- the aqueous cleavage of the In-O bond of In(OH)F(H2O)-OIn(OH)2(H2O) (a cluster model of In2O3) by H2O2 (keeping its O-O bond), 3 further explicit waters, etchant at 1 mol/L, a path on which the metal first binds the new group: ωB97M-V/C-PCM//B3LYP-D4 (remark: this method missed its lab check; the change with temperature is unreliable; the metal has fewer neighbors than in many solids, so may react far more easily than its film; the metal may hold too few waters; ωB97M-V's barriers on metals are below measured ones; forms with a further bridge, which can be much lower, were left out) log10(k_Eyring/s⁻¹) per bond at 80 °C with 1 mol/L etchant 6.0
- aqueous cleavage of the Si-C bond of SiF3-CH2SiH3 (a cluster model of SiC or SiCO) by water (helped by ethylenediamine), 3 further explicit waters, etchant at 1 mol/L, associative path: r2SCAN-D4/SMD//B3LYP-D4 (remark: this method missed its lab check; the change with temperature is unreliable) log10(k_Eyring/s⁻¹) per bond at 80 °C with 1 mol/L etchant -5.7
- F⁻-mediated splitting of SiF3-OSiH3 (SiO2 model cluster) at its Si–O bond under aqueous conditions, 6 further explicit waters, etchant at 1 mol/L, associative path: r2SCAN-D4/SMD//B3LYP-D4 (remark: this method missed its lab check; the change with temperature is unreliable) log10(k_Eyring/s⁻¹) per bond at 80 °C with 1 mol/L etchant 8.4
- SiGe etching by aqueous OH⁻ plus N(CH3)4⁺ (cluster GeH2(OH)-SiH3, Ge-Si bond broken), 3 further explicit waters, etchant at 1 mol/L, its parts already together, associative path: ωB97M-V/C-PCM//B3LYP-D4 (remark: this method missed its lab check; the change with temperature is unreliable; ωB97M-V's barriers for Ge and SiGe are far above those from measured etch rates) log10 of the per-bond transition state theory rate in s⁻¹ at 80 °C with 1 M preformed etchant complex 0.2
- the aqueous cleavage of the Si-N bond of Si(NH2)(OH)2-NHSiH3 (a cluster model of silicon nitride) by HF2⁻ with NH4⁺, 3 further explicit waters, etchant at 1 mol/L, its parts already together, associative path: r2SCAN-D4/SMD//B3LYP-D4 (remark: this method missed its lab check; the change with temperature is unreliable; probably overstates the barrier, as another protonated group would leave first; ωB97M-V's Si-N barriers are far below those from measured etch rates) log10 of the per-bond transition state theory rate in s⁻¹ at 80 °C with 1 M preformed etchant complex 7.1
- Si–O bond cleavage in SiF3-OSiH3 (a cluster model of SiO2) by HF in aqueous solution, 2 further explicit waters, etchant at 1 mol/L, associative path: r2SCAN-D4/SMD//B3LYP-D4 (remark: this method missed its lab check; the change with temperature is unreliable) log10(k_Eyring/s⁻¹) per bond at 80 °C with 1 mol/L etchant 5.7
- aqueous oxidation of the Si-Sb bond of SiH2(OH)-SbH2 (a cluster model of antimony-doped silicon) by H2O2 with HF, 3 further explicit waters, etchant at 1 mol/L, its parts already together, one-step oxidation: ωB97M-V/C-PCM//B3LYP-D4 (remark: this method missed its lab check; the change with temperature is unreliable) log10 of the per-bond transition state theory rate in s⁻¹ at 80 °C with 1 M preformed etchant complex -2.7
- aqueous acid attack by H3O⁺ on cluster-modeled ScN (Sc(OH)2(H2O)-NHSc(OH)2(H2O)) with hydrolytic Sc-N bond rupture, 3 further explicit waters, etchant at 1 mol/L, hydrolysis: r2SCAN-D4/SMD//B3LYP-D4 (remark: this method missed its lab check; the change with temperature is unreliable; the metal has fewer neighbors than in many solids, so may react far more easily than its film; the metal may hold too few waters; ωB97M-V's barriers on metals are below measured ones; forms with a further bridge, which can be much lower, were left out) log10(k_Eyring/s⁻¹) per bond at 80 °C with 1 mol/L etchant 5.5, log10(k_Eyring/s⁻¹) per bond at 160 °C with 1 mol/L etchant 6.7